## Ba3SrLi3AgAs4 [Cm]
MS1 results
remark: doubtful: it includes the strain energy of another functional's geometry
E_mix (ref. Ba4Li3AgAs4 and Sr4Li3AgAs4, both Imm2): 4.873 meV/atom